## Sc5Co4Ni(110) slab (P4/mmm), top layer Sc5Co4Ni, then Sc5Co4Ni
r²SCAN results
γ_surf: 1.8 J/m²

## BiMnVO5 (P-1), (010) surface, ending in O over V
r2SCAN+U results
mean tensile surface stress (τ11 + τ22)/2: 1.3 N/m

## Ni0.625Cu0.375WO4 (P2/c), random alloy
r2SCAN+U results
average Ni–O nearest-neighbor distance: 2.07 angstrom
average Cu–O nearest-neighbor distance: 2.08 angstrom

## BaRh2B2(103) slab (I4/mmm), top layer Rh, then B
r²SCAN results
vertical relaxation of surface rhodium (negative towards the centre of the slab): -0.26 angstrom

## cubic yttrium(III) oxide, substitutional silicon impurity at the yttrium site next to a substitutional zirconium impurity at the yttrium site
HSE06 results
metastable (+2/+1) level relative to the valence band maximum: 4.73 eV
metastable (+2/+1) level's depth below the conduction band minimum: 0.92 eV
metastable (+1/0) level relative to the valence band maximum: 3.94 eV
metastable (+1/0) level's depth below the conduction band minimum: 1.72 eV

## chalcopyrite copper indium telluride(101) slab, top layer Cu, then Te, from the bulk band edges
HSE06 results
EA: 4.2 eV

## Ni2CoBr6 (C2/m)
r2SCAN+U+rVV10 results
monolayer total magnetic moment: 7 μB per formula unit
layer thickness between outermost atomic planes: 2.89 angstrom
monolayer strain on release from the crystal: 0.0 %
d_interlayer (bulk): 6.11 angstrom
shortest interlayer contact: 3.85 angstrom

## Mg3HgSe4 (P-43m), self-trapped electron
r2SCAN+rVV10 results
remark: no self-trapped carrier was found
polaron stabilization energy: 0.00 eV

## MAB phase Mn2AlB2 (Cmmm), (010) surface, ending in half a plane of Al over Mn
r²SCAN results
electron work function: 4.0 eV

## RuSi2(001) slab (Cmce), top layer 2 Si, then 2 Ru, from the bulk band edges
HSE06 results
ionisation energy: 4.7 eV

## pyrite-type zinc diselenide(100) slab (Pa-3), top layer Se, then Zn, from the bulk band edges
HSE06 results
EA: 3.7 eV

## Cu2In2Te3S (C2), substitutional fluorine impurity at the sulfur site
r2SCAN+rVV10 with HSE06 band edges results
remark: further charges may be stable
(+1/-1) level relative to the valence band maximum: 0.51 eV
(+1/-1) level's depth below the conduction band minimum: 0.48 eV

## BiInTaO6(110) slab (P42nm), top layer O, then 2 O
r²SCAN results
mean tensile surface stress (τ11 + τ22)/2: 1.1 N/m

## Ni2VSn (C2/m), (10-1) surface, ending in VSn over 2 Ni and, on the other side, ending in 2 Ni over VSn
r²SCAN results
surface energy averaged over both terminations: 1.83 J/m²
directionally averaged mean tensile surface stress f: 1.9 N/m

## Heusler TmAu2In (Fm-3m), (111) surface, ending in half a plane of In over Au
r²SCAN results
γ_surf: 1.1 J/m²

## SnO (Pmn21), (120) surface, ending in O over Sn
r2SCAN+rVV10 results
mean tensile surface stress (τ11 + τ22)/2: 0.2 N/m

## WSeS (P-6m2), F on S's site
HSE06 results
(+1/0) level relative to the valence band maximum: 0.29 eV
(+1/0) level's depth below the conduction band minimum: 0.88 eV

## Mg2ZnSeS2 (Cmc21), zinc vacancy
r2SCAN with HSE06 band edges results
free-to-bound emission linewidth at 300 K (electron capture in charge state -1): 0.37 eV

## Sr3Al2P4 (C2/c), (110) surface, ending in AlP over Sr, from the bulk band edges
HSE06 results
ionisation energy: 4.1 eV

## Hg2CdS3(100) slab (Cmc21), top layer HgS, then CdS, from the bulk band edges
r2SCAN+rVV10 results
ionisation energy: 5.3 eV

## Ta4FeP(110) slab (P4/mcc), top layer a half layer of Ta, then Ta, FeP, Ta, 2 Ta and Ta
r²SCAN results
electron work function: 3.8 eV

## Ag2CdSnS4 (I-42m), (001) surface, ending in half a plane of Ag over 2 S, from the bulk band edges
HSE06 results
ionisation energy: 5.8 eV

## VGa(100) slab (P4/mmm), top layer a half layer of V, then Ga
r²SCAN results
electron work function: 4.0 eV

## Ba4Hf3O10 (I4/mmm), Cl on O's site, site 4e at 0 0 0.21
r2SCAN with HSE06 band edges results
(+1/0) level relative to the valence band maximum: 5.18 eV
(+1/0) level's depth below the conduction band minimum: 0.01 eV

## Cu2HgSiTe2Se2(111) slab (Fmm2), top layer a half layer of Hg, then Te, from the bulk band edges
r2SCAN+rVV10 results
EA: 4.4 eV

## La0.5Sc0.5VO4 (I41/amd), random alloy
r²SCAN results
mean atomic volume: 13 A^3/atom

## LaBi5O9 (Cm)
r2SCAN+rVV10 results
E_exf (unrelaxed layer): 94.1 meV Å⁻²
d_interlayer (bulk): 9.08 angstrom
shortest interlayer contact: 2.81 angstrom

## La3AgSiSe7 (P63), hydrogen interstitial defect, Δμ at the growth limit of lowest defect ΔHf
r2SCAN with HSE06 band edges results
E_form (EF at midgap): 1.80 eV

## Ca2ZrO4 (Pbam), substitutional niobium impurity at the zirconium site
HSE06 results
(+1/0) level relative to the valence band maximum: 3.78 eV
(+1/0) level's depth below the conduction band minimum: 1.69 eV
(0/-1) level relative to the valence band maximum: 5.13 eV
(0/-1) level's depth below the conduction band minimum: 0.33 eV

## ZnTaO3F (P-1), substitutional europium impurity at the zinc site
r2SCAN with HSE06 band edges results
number of unpaired electrons (q = +2): 5
number of unpaired electrons (q = +1): 6
number of unpaired electrons (q = 0): 7

## scandium thiophosphate (ScPS4) (P-1), (010) surface plane, top layer S, then S and P
r2SCAN+rVV10 results
mean tensile surface stress (τ11 + τ22)/2: 0.1 N/m

## BaGe2P2 (P42mc), Ge vacancy, site 4e at 0.17 0.5 0.62, in the growth that favours it most
r2SCAN with HSE06 band edges results
defect formation energy ΔHD,q (q = +2, EF = EV): 0.77 eV
defect formation energy ΔHD,q (q = +1, EF = EV): 1.03 eV
defect formation energy ΔHD,q (q = 0, EF = EV): 1.39 eV
defect formation energy ΔHD,q (q = -2, EF = EV): 4.20 eV
defect formation energy ΔHD,q (q = -3, EF = EV): 5.54 eV
defect formation energy ΔHD,q (q = -4, EF = EV): 6.60 eV